First-principles data

NbW2Si6 (space group Fmmm, #69), uniaxially strained by +2% along [001] by CHGNet 0.3.0 (machine-learned potential) -> strain energy E_s 2.861 meV/atom, uniaxial stress (tension positive) 3.186 GPa
MnFe4 (space group I4/mmm, #139), +1% equibiaxial strain in (001) by MEAM (force field) (remark: doubtful: it relaxed to a cell whose proportions differ from the given one's by over 8%) -> strain energy E_s 0.730 meV/atom, average of the two in-plane principal stresses (tension taken as positive) 0.911 GPa
ZrVMn (space group Imma, #74), uniaxially strained by -0.75% along [010] by MACE-MPA-0 (machine-learned potential) -> strain energy E_s 0.410 meV/atom, uniaxial stress (tension positive) -1.126 GPa
CsYCdSe3 (space group Cmcm), +2% biaxial strain in the (010) plane, other dimensions held by PET-OMAD-S (machine-learned potential) -> strain energy E_s 5.545 meV/atom, average of the two in-plane principal stresses (tension taken as positive) 1.397 GPa
zinc-blende beryllium selenide, ε = +2% along [110], all other strain components zero by DFT (PBEsol) -> strain energy E_s 3.121 meV/atom, uniaxial stress (tension positive) 3.003 GPa
ZrNb2TaSi8 (space group C222, #21), +2.4% equibiaxial strain in (001) by PET-OMAD-S (machine-learned potential) -> strain energy E_s 19.67 meV/atom, average of the two in-plane principal stresses (tension taken as positive) 8.452 GPa
Mo2S2SeTe (space group P3m1, #156), ε = +2% along [11-20], all other strain components zero by PBE+D3(BJ) -> strain energy E_s 4.181 meV/atom, uniaxial stress (tension positive) 3.616 GPa
KNaZn2F6 (space group Fm-3m, #225), uniaxially strained by -3% along [001] by PW91 -> strain energy E_s 4.422 meV/atom, uniaxial stress (tension positive) -3.997 GPa
α-iron, uniaxially strained by +2.25% along [110] by PET-OMat-S (machine-learned potential) -> strain energy E_s 3.742 meV/atom, uniaxial stress (tension positive) 4.648 GPa
In7PAs3Sb3 (space group Imm2, #44), -3% equibiaxial strain in (001) by DFT (PBE) -> strain energy E_s 11.93 meV/atom, average of the two in-plane principal stresses (tension taken as positive) -2.061 GPa
Ga4PAsSb2 (space group Pm, #6), uniaxially strained by +2.4% along [100] by DFT (PBE) -> strain energy E_s 2.955 meV/atom, uniaxial stress (tension positive) 1.607 GPa
brizziite (sodium antimonate), +2.4% equibiaxial strain in (0001) by PET-OMAD-S (machine-learned potential) -> strain energy E_s 12.53 meV/atom, average of the two in-plane principal stresses (tension taken as positive) 6.160 GPa
Zn6S5Se (space group P-4m2, #115), uniaxially strained by +4.5% along [110] by DFT (PBE) (remark: doubtful: it includes the strain energy of another functional's geometry) -> strain energy E_s 1.526 meV/atom
wurtzite boron nitride, uniaxially strained by +3% along [11-20] by DFT (PBEsol) -> strain energy E_s 14.31 meV/atom, uniaxial stress (tension positive) 25.31 GPa
NiPtAg2Cu4 (space group P4/mmm, #123), +2.4% equibiaxial strain in (001) by EAM (force field) -> strain energy E_s 3.367 meV/atom, average of the two in-plane principal stresses (tension taken as positive) 1.776 GPa
Cu3TeS3Cl (space group R3m, #160), +0.5% equibiaxial strain in (11-20) by SevenNet-0 (machine-learned potential) -> strain energy E_s 0.154 meV/atom, average of the two in-plane principal stresses (tension taken as positive) 0.279 GPa